First-principles data

[hybrid DFT (HSE06)] MgY2Zn2Cd2 [C2/m, monoclinic]: isotropic aggregate VS = 2.150 km s⁻¹, elastic Debye temperature θD = 253.3 K
[HISS] HfVZrCrN4 [Pmm2, orthorhombic] (remark: doubtful: the cell and its end members may not have kept one structure): energy relative to the composition-weighted average of Hf2ZrCrN4 and V2ZrCrN4 in their Pmmm forms = -49.14 meV atom⁻¹
[DFT (r2SCAN)] TiRhCu2 [I4/mmm, tetragonal], hafnium atom occupying a titanium lattice site, 1 out of 9: N(E) within ~0.4 eV of EF = 0.384 states/eV per atom
[r2SCAN+D3(BJ)] In2Al3N5 [C2, monoclinic], (100) facet, 7.3 Å slab: ionization potential = 4.11 eV
[DFT-PBEsol] CuAu-I-type PtMn, tin atom occupying a platinum lattice site, 1 out of 16: net magnetic moment of the simulation cell (spin only) = 0.000 μ_B
[HISS] Sr2AlO4 [I4/mmm, tetragonal], (001) facet, 6.2 Å slab: work function = 5.13 eV
[DFT (r2SCAN)] Ba5Ca [P4/mmm, tetragonal], neutral helium at an interstitial site, simulation box of 24 atoms: N(E) within ~0.4 eV of EF = 1.393 states/eV per atom
[DFT-PBEsol] chalcopyrite silver gallium ditelluride, rhodium atom occupying a silver lattice site, 1 out of 8 (remark: doubtful: the moment doesn't fit the electron count, so bands are partly filled on this k-mesh): calculated HOMO-LUMO energy gap ΔEHL = 0.000 eV